DFT results

* AlGaN2 in P3m1: DFT (PBE) lattice constant a 3.172 Å, lattice constant c 5.143 Å, density 4.621 g/cm³, mean distance to the nearest neighbour 1.922 Å